With PBEsol, we obtain for tetragonal Mg<sub>4</sub>NiSTe<sub>4</sub> (space group #82) a formation energy per atom of -0.66 eV atom⁻¹.
Calculations on orthorhombic MnAu<sub>2</sub>Al (space group #47) with HISS yield a near-Fermi-level density of states (DOS, window half-width ≈ 0.4 eV) of 0.244 states/eV per atom and a maximum spin magnetic moment on a single atom of 4.454 μB.
Calculations on Y3Cu3AlIn2 (space group Ama2) with BEEF-vdW yield a near-Fermi-level density of states (DOS, window half-width ≈ 0.4 eV) of 0.555 states/eV per atom.
With PET-OMat-S (machine-learned potential), we obtain for tetragonal Ta<sub>7</sub>Co (space group #139) a shear modulus (VRH average) of 51.67 GPa, an aggregate Young's modulus Y (VRH) of 142.1 GPa, an elastic stiffness constant C<sub>11</sub> of 258.4 GPa, an elastic stiffness constant C<sub>12</sub> of 159.2 GPa, an elastic stiffness constant C<sub>13</sub> of 152.8 GPa and an elastic stiffness constant C<sub>33</sub> of 253.6 GPa.
With r2SCAN+rVV10, we obtain for tetragonal K<sub>2</sub>SrTa<sub>2</sub>O<sub>7</sub> (space group #139) (remark: doubtful: it includes the strain energy of another functional's geometry) a formation energy per atom of -3.08 eV atom⁻¹.
With r2SCAN, we obtain for cubic CoPt<sub>3</sub> (space group #221) (-0.5% uniaxial strain along [001]) a near-Fermi-level density of states (DOS, window half-width ≈ 0.2 eV) of 0.798 states/eV per atom, an average v<sub>F</sub> of 4.232 10⁵ m/s, a spin polarization ratio near the Fermi energy of -17.04 % and a maximum spin magnetic moment on a single atom of 2.204 μB. As measured, unstrained CoPt3 (Cu3Au type, Pm-3m) has an ordered moment of 1.64 μB (for Co, atomically ordered).
Calculations on tetragonal LuHf<sub>2</sub>NbO<sub>8</sub> (space group #119) with HSE06 yield a formation energy per atom of -3.16 eV atom⁻¹.
With LDA (VWN), we obtain for GaSnBi2 (space group Fm-3m) a near-Fermi-level density of states (DOS, window half-width ≈ 0.2 eV) of 0.662 states/eV per atom.
With mTASK, we obtain for hexagonal PtZn<sub>2</sub>Ge (space group #194) (remark: doubtful: the k-mesh, or the interpolation on it, may be too coarse) a near-Fermi-level density of states (DOS, window half-width ≈ 0.2 eV) of 0.157 states/eV per atom.
With r2SCAN, we obtain for BaSr2CaSb2O (space group I4mm) a cell length a of 4.987 Å, a c of 17.68 Å, a ρ<sub>calc</sub> of 4.622 g/cm3 and a mean distance to the closest neighbouring atom of 2.833 Å.
Calculations on rhombohedral Pb<sub>2</sub>CGe (space group #160) (+1.5% uniaxial strain along [0001]) with WC yield a calculated energy band gap of 0.00 eV.
With PBEsol, we obtain for orthorhombic MgSiO<sub>3</sub> (space group #61) a first-shell Si bond distance (max.) of 1.689 Å.
Calculations on orthorhombic Ca<sub>2</sub>Nb<sub>2</sub>SnGe (space group #63) (-0.5% uniaxial strain along [010]) with PBEsol yield a calculated energy band gap of 0.00 eV.
Calculations on cubic Ag<sub>7</sub>Cu (space group #225) with GFN1-xTB (tight binding) yield a bulk modulus K of 109 GPa.
Calculations on Ag2HgSiS4 (space group Pmn21) (-4.5% biaxial strain in the (001) plane, other dimensions held) with GW (G0W0@PBEsol) yield a calculated energy band gap of 1.50 eV.
Calculations on perovskite SrBiO<sub>3</sub> (+3% biaxial strain in the (010) plane) with mBJ yield a calculated energy band gap of 0.79 eV.
Calculations on tetragonal Ir<sub>2</sub>PtNi (space group #123) with MACE-MPA-0 (machine-learned potential) yield an average volume per atom of 14.0 Å³ per atom.
Calculations on orthorhombic BaSrMg<sub>2</sub>Zn<sub>2</sub>N<sub>4</sub> (space group #38) with PET-MAD-S 1.6 (machine-learned potential) yield a lowest optical phonon frequency at Γ (imaginary shown as negative) of -230.0 cm⁻¹.
With PBEsol, we obtain for tetragonal V<sub>3</sub>PdCu (space group #107) (-3% biaxial strain in the (001) plane) a calculated energy band gap of 0.00 eV.
Calculations on C40 TaSi<sub>2</sub> (space group #181) (+1.5% biaxial strain in the (0001) plane) with r2SCAN yield a cell length a of 4.855 Å, a c of 6.523 Å, a ρ<sub>calc</sub> of 8.872 g/cm3, a mean distance to the closest neighbouring atom of 2.567 Å, a shortest bond length from Ta to its first coordination sphere of 2.608 Å and a first-shell Ta bond distance (max.) of 2.878 Å. As measured, unstrained TaSi2 (CrSi2 type, P6222) has a = 4.773, c = 6.552 Å. As measured, unstrained TaSi2 (P6222) has a density of 9.1 g/cm³ (ceramic, 298 K).
With r2SCAN+SOC, we obtain for tetragonal AuSnBi (space group #107) a near-Fermi-level density of states (DOS, window half-width ≈ 0.2 eV) of 0.428 states/eV per atom.
Calculations on trigonal V<sub>2</sub>TiSi<sub>2</sub>C<sub>5</sub> (space group #156) with PET-OMat-S (machine-learned potential) yield a formation energy per atom of 0.01 eV atom⁻¹.
With r2SCAN+rVV10, we obtain for trigonal VSn<sub>4</sub>S<sub>4</sub>Se<sub>6</sub> (space group #156) a calculated energy band gap of 0.00 eV.
With r2SCAN, we obtain for monoclinic ordered NiGe<sub>0.4</sub>Si<sub>0.6</sub> (space group #10) (at 4.5 GPa) an average volume per atom of 11.8 Å³ per atom.